Calculated properties

## SrCaMgAsSb (Cmc21)
r2SCAN results
Debye temperature derived from elastic moduli: 276.7 K

## Mg2SeTe (R-3m)
PET-MAD-S 1.6+D3(BJ) (machine-learned potential) results
Debye temperature derived from elastic moduli: 340.2 K

## Cs2K2H3Br (Pmmm)
LDA results
Debye temperature derived from elastic moduli: 174.0 K

## NaLiZnSe2 (P3m1)
PBEsol results
Debye temperature derived from elastic moduli: 267.9 K

## BeHg2ZnS4 (P3m1)
PBEsol results
Debye temperature derived from elastic moduli: 236.6 K

## LaGaCO (R-3m)
PBEsol results
Debye temperature derived from elastic moduli: 443.6 K

## Cs2AgSb (Cmcm)
PET-OMat-S+D3(BJ) (machine-learned potential) results
Debye temperature derived from elastic moduli: 119.8 K

## CsGeH3 (R3m)
PBEsol results
Debye temperature derived from elastic moduli: 166.7 K

## Ga2STe2 (Imm2)
PBEsol results
Debye temperature derived from elastic moduli: 205.6 K

## ordered Mg0.2Zn0.8O (I-4m2)
PBEsol results
Debye temperature derived from elastic moduli: 415.1 K

## CsK3Au2Bi2 (Pm)
PBEsol results
Debye temperature derived from elastic moduli: 103.5 K

## InB3P2Sb2 (C2)
MACE-MPA-0 (machine-learned potential) results
Debye temperature derived from elastic moduli: 291.1 K